DFT results

According to r2SCAN+SOC, Sc3RuGa2Al2Zn (Amm2, orthorhombic) has an E_f of -0.7 eV/atom.
At the r²SCAN level, Ga2Al2Te3Se3 (P1, triclinic) shows an E_f of -0.6 eV/atom.